Li2MnF6 (P42/mnm, tetragonal) | GGA-PBE (remark: doubtful: it includes the strain energy of another functional's geometry) | E − E(P-3m1) -31.17 meV/atom
Na2NiO2 (Immm) | SevenNet-l3i5 (machine-learned potential) | E − E(P-3m1) -113.5 meV/atom
H2NiO2 (P-3m1), started as C2/m | DFT-LDA (remark: doubtful: it includes the strain energy of another functional's geometry) | E − E(P-3m1) -0.02 meV/atom
Na2VF6 (P-31m, trigonal) | r2SCAN meta-GGA (remark: doubtful: it includes the strain energy of another functional's geometry) | E − E(P-3m1) -52.67 meV/atom
TiTa (R-3m, rhombohedral) | SCAN (remark: doubtful: it includes the strain energy of another functional's geometry) | E − E(P-3m1) -17.43 meV/atom
ordered Hg0.5Zn0.5Se (R3m, rhombohedral) | rev-vdW-DF2 | E − E(P-3m1) -117.3 meV/atom
MnZnTe2 (P-4m2, tetragonal) | GGA-PBE (remark: not the ground state; doubtful: it includes the strain energy of another functional's geometry) | E − E(P-3m1) -169.7 meV/atom
ordered Si0.5Sn0.5 (P63mc, hexagonal) | RPBE (remark: doubtful: it includes the strain energy of another functional's geometry) | E − E(P-3m1) -43.09 meV/atom